When CuPt-ordered InP0.5As0.5(11-20) (10.6 Å slab) is calculated with HSE06, the computed minimum direct band gap is 1.601 eV.